First-principles data

Na2CaCuBr5 [Cmc21] by r²SCAN+rVV10 → Cu 3d orbital occupancy per atom 9.9, band center ε_3d − E_VBM of occupied Cu states -0.87 eV, Br 4p orbital occupancy per atom 5.7, band center ε_4p − E_VBM of occupied Br states -3.40 eV
AcSnH [Cmcm] by r²SCAN → Sn 5p orbital occupancy per atom 2.7, band center ε_5p − EF of occupied Sn states -2.83 eV, H 1s orbital occupancy per atom 1.1, band center ε_1s − EF of occupied H states -4.64 eV